DFT results

- HfTi3Zn2 in P4mm, No. 99: DFT (LDA) V/N 16 Å³/atom
- Hf3TaAs in Pm-3m, No. 221: AM05 average DOS within approximately ±0.2 eV of the Fermi level 0.709 states/eV per atom
- B2CSe in I-42d, No. 122, lattice parameters set to B2CS values: GLLB-SC calculated lowest direct bandgap 1.332 eV
- CuPS in Pnma, No. 62: hybrid DFT (HSE06) (remark: doubtful: it includes the strain energy of another functional's geometry) ΔH_f -0.3 eV/atom
- AlHfIr2 in Fm-3m, No. 225, lattice parameters set to MgHfIr2 values: SOGGA11 average DOS within approximately ±0.2 eV of the Fermi level 0.898 states/eV per atom, mean carrier speed at the Fermi energy 3.201 10⁵ m/s, polarization-averaged intraband plasma energy 4.820 eV, directionally averaged resistivity–mean free path product 8.394 10⁻¹⁶ Ω m²
- GeNi3Si2 in P4mm, No. 99: PBEsol+DMFT largest long-lived d-shell local moment in the paramagnetic state 0.094 Bohr magnetons, largest instantaneous d-electron local moment 1.007 Bohr magnetons, mass enhancement m*/m 1.265
- GeSn9 in R3m, No. 160: SCAN average DOS within approximately ±0.2 eV of the Fermi level 0.080 states/eV per atom
- LaAu5 in F-43m, No. 216: DFT (r2SCAN) V/N 20 Å³/atom
- MnNi2Al in Fm-3m, No. 225: TM total magnetic moment per atom 1.1 Bohr magnetons per atom
- Sr2PdCu in R3m: HSE12 lowest ω_opt(Γ) (< 0 if imaginary) 70.72 cm-1
- In2BNP2 in Cm, No. 8: hybrid DFT (HSE06) ΔH_f -0.1 eV/atom
- Hf2S2SeTe in P3m1, No. 156: rev-vdW-DF2 lowest ω_opt(Γ) (< 0 if imaginary) 24.87 cm-1
- ZrNbAs in I4/mmm, No. 139, biaxially strained by +0.8% in the (001) plane: HISS calculated E_g 0.0 eV
- MgZn4Se5 in I-4m2, No. 119, biaxially strained by -3% in the (001) plane: DFT-PBEsol E_strain 9.907 meV/atom, average in-plane stress (tensile positive) -2.364 GPa
- AlS (aluminum monosulfide) in R-3m, No. 166: rev-vdW-DF2 lowest ω_opt(Γ) (< 0 if imaginary) 87.78 cm-1, lattice thermal conductivity at 300 K, averaged over x, y and z 25.98 W/m·K, κ_ph(300 K) perpendicular to the c axis 37.72 W/m·K, lattice thermal conductivity κ_L along c at 300 K 2.494 W/m·K, κ_l,avg (300 K, no isotope scattering) 26.34 W/m·K
- Cu3Ge (copper germanide) in Pm-3m, No. 221: vdW-DF3-opt2 calculated E_g 0.0 eV
- WMo2Se2Te4 in P-6m2, -4.5% biaxial strain in the (0001) plane: PBEsol+DMFT calculated E_g 0.4 eV
- SiTe2 in Ibam, -0.75% biaxial strain in the (001) plane: rVV10 calculated E_g 0.0 eV
- In2Ga2AlAs2P3 in Cm, No. 8: DFT-PBEsol effective mass of electrons 0.07 m_e
- Ti2PdSb3 in P-4m2, on the lattice of Hf2PdSb3: vdW-DF3-opt2 average DOS within approximately ±0.2 eV of the Fermi level 0.770 states/eV per atom
- MoCu3Zn2 in P4/mmm, No. 123: LAK average DOS within approximately ±0.2 eV of the Fermi level 0.417 states/eV per atom
- AgAlTe2 (silver aluminum telluride) in P-4m2, No. 115: hybrid DFT (HSE06) lowest ω_opt(Γ) (< 0 if imaginary) 46.17 cm-1
- YZrFeAl3 in R3m, No. 160: hybrid DFT (HSE06) (remark: doubtful) ΔH_f -0.4 eV/atom
- Ru3Cu in Pmmm, No. 47: DFT (r2SCAN) lowest ω_opt(Γ) (< 0 if imaginary) 129.4 cm-1, EPC constant λ 0.848, mean free path of electrons at 300 K 2.782 nm